Computed values

- GaN, Cu migration by the interstitial mechanism, wurtzite, charge +1: CCSD(T) embedded in RPA+ (remark: this method missed its lab check) (0 0 1) in-plane migration barrier 0.80 eV
- θ-Al2O3, migration of the Cl interstitial, singly negative: DFT-HSE06 migration energy along [0 1 0] 0.46 eV
- zinc-blende BN, migration of the Fe interstitial, net charge 0, unpaired electrons: 2: DFT-r2SCAN barrier to long-range migration in three dimensions 1.19 eV
- Sr5Sn2As6 in Pbam, migration of the As interstitial, path: the easiest: r²SCAN+rVV10 on a learned potential's paths migration barrier 0.85 eV
- Si2N2O, F migration by the interstitial mechanism, orthorhombic, charge -1: RPA+ on r²SCAN's orbitals (remark: this method missed its lab check) migration energy along the [0 0 1] direction 1.00 eV
- 3C-SiC, migration of the Sb interstitial, triply positive: DFT-r2SCAN (remark: r2SCAN's barrier changed by -0.59 eV from the smaller supercell to the larger, so it may not be converged in the cell's size; In r2SCAN a form with the displaced host atom further from the guest, or the host further rearranged, lies up to 0.5 eV below the lowest compact form; this method missed its lab check) E_mig for diffusion in three dimensions 3.45 eV
- C in Fd-3m, Cl migration by the interstitial mechanism, diamond-cubic, charge +1: DFT-HSE06 barrier to long-range migration in three dimensions 0.87 eV
- SiGe, Ta migration by the interstitial mechanism, ordered zinc-blende, charge +1, unpaired electrons: 2: DFT-r2SCAN E_mig for diffusion in three dimensions 2.03 eV